First-principles data

Within CCSD(T)//ωB97X-D3(BJ), gaseous CCl4 (name: carbon tetrachloride) (remark: not checked against measurements; spin-contaminated) is found to have an anion vertical detachment energy (the anion is much stretched) of 2.87 eV.
Within r²SCAN, vanadium (V, which isn't a vacancy) on Si's site in 4H-SiC (space group P63mc) (on the 2a site with 4 C neighbours at a mean 1.88 Å) is found to have a Bader charge of the V atom (defect charge +1) of 1.72 e, a Bader charge of the V atom (defect charge 0) of 1.63 e and a Bader charge of the V atom (defect charge -1) of 1.49 e.
Os grown pseudomorphically on Nb(110) was studied in rev-vdW-DF2 (remark: the same calculation in r2SCAN+rVV10 missed its lab check on wetting; a stack has a lower form in a 2×2 cell), where its energy per atom to add monolayer 1 from the unstrained bulk metal (negative if it wets) equals 0.41 eV, its energy per atom to add monolayer 2 from the unstrained bulk metal equals 0.83 eV, its energy per atom to add monolayer 3 from the unstrained bulk metal equals 0.51 eV, its change in surface energy from the first monolayer, against the bulk metal equals 0.86 J/m², its binding energy per atom of the first monolayer against free atoms (positive if bound) equals 8.30 eV and its energy per atom to bury the first monolayer under the substrate's top layer equals -0.31 eV.
Pt interstitial in a-Ta$_2$N (starting positions at the largest voids, after relaxation, mean over sites) was studied in r²SCAN (remark: this method missed its lab check; a learned potential made the glass; other atoms move most in some hops; some hops don't start from their lowest state; single hops understate the barrier to diffusion), where its barrier of the easiest single hop equals 2.14 eV and its solution energy at the easiest hop's saddle (against bulk Pt) equals 1.06 eV.
The reaction N-H* + MoCl5 → N-MoCl4* + HCl on α-cristobalite SiO2(101) with 4.9 NH2 per nm² (1.63 nm² cell) was studied in HSE06-D3(BJ)//r²SCAN+rVV10 (remark: r2SCAN+rVV10 missed its lab check on barriers; the slab has a lower form; the surface is metastable, as it has a lower form), where its activation barrier (from the adsorbed state) equals 0.46 eV and its transition-state energy (relative to the separated reactants) equals -1.24 eV.
Within transition-state theory on PBE0-D3(BJ), the gas-phase reaction Sn(OEt)2 → Sn(OH)(OEt) + C2H4 (remark: not checked against measurements) is found to have a log10 of the high-pressure rate constant in s⁻¹ (200 °C) of -14.9, a log10 of the high-pressure rate constant in s⁻¹ (300 °C) of -9.8 and a log10 of the high-pressure rate constant in s⁻¹ (400 °C) of -6.3.
Within r²SCAN, cubic MgO (space group Fm$\bar{3}$m) ((001)[100] shear loading, all other σ$_{ij}$ = 0) is found to have a true shear stress (at 21% shear strain) of 28.9 GPa, a true shear stress (at 24.5% shear strain) of 29.7 GPa, a true shear stress (at 26.2% shear strain) of 29.0 GPa and a true shear stress (at 28% shear strain) of 27.8 GPa.
Yttrium at the indium position (YIn) in bixbyite In$_2$O$_3$ (space group Ia$\bar{3}$) (charge +1, spin 1/2, on the In site with 6 O at a mean 2.19 Å, about C2 symmetry, nucleus: In with 6 O at 2.16 to 2.24 Å, 2.24 Å from the atom with the most spin, mean of 2 alike) was studied in r²SCAN on HSE06 geometries (remark: the isotropic part lacks core polarization), where its isotropic ¹¹⁵In hyperfine coupling a equals -53.6 MHz and its axial ¹¹⁵In hyperfine coupling b (A∥ = a + 2b) equals -1.16 MHz.